{"compound": "Ga1 N1", "system": "Cd–In defect pair (Cd_Ga–In_Ga), charge 0, spin 1/2, about Cs symmetry, nucleus: Cd with 4 N at 2.14 to 2.25 Å, part of the defect, 2.25 Å from the atom with the most spin", "method": "PBEsol on HSE06 geometries", "remark": "the isotropic part lacks core polarization", "¹¹¹Cd isotropic hyperfine coupling constant [MHz]": 138, "axial part (A∥ − a_iso)/2 of the cadmium-111 hyperfine interaction [MHz]": -28.2}